Computed values

crystal, space group, system, theory, remark, softest optical mode frequency at q = 0 (negative if unstable) [cm-1]
B6Sb, "R-3m, #166", -, PET-MAD-S 1.6+D3(BJ) (machine-learned potential), -, 179.3
K2ReCl3Br3, R3m, -, PBE, -, -35.63
PbSnBr6, R3, -, PET-OMat-S+D3(BJ) (machine-learned potential), -, 30.77
BN, -, "sheet, +1.5% biaxial strain in its plane", PBEsol, -, 805.0
Na4BN2Cl, "P4/mmm, #123", -, PBEsol, -, 89.75
TaWMoN3, "R3, #146", -1.5% biaxial strain in the (0001) plane, PET-MAD-S 1.6 (machine-learned potential), -, 162.1
cassiterite (tin dioxide), -, -1% biaxial strain in the (001) plane, PBEsol, -, 93.20
cesium dihydrogen phosphate (CsH2PO4), "P2_1/m, #11", -4.5% uniaxial strain along [001], r2SCAN, doubtful: two programs disagree under PBEsol, -752.3
AlB2-type NbB2, P6/mmm, -, PBEsol, -, 436.2
ordered YSc0.5Al0.5N2, "I4/mmm, #139", -, PBE, -, -279.1
CdZn2Te3, "Imm2, #44", -, MACE-MPA-0 (machine-learned potential), -, 41.72
TiSiC2, "Cm, #8", -, PBE, -, 64.41